DFT results

Q: What does r2SCAN give for Ca5Sb2Te2 in C2/m?
A: The ΔHf is -1.39 eV/atom.

Task: estimate the r2SCAN with the gap of HSE06, with independent particles result for BT2 in C2.
Answer: highest principal refractive index n_max (λ → ∞) 2.15 and E0 (Wemple-DiDomenico model) 8.3 eV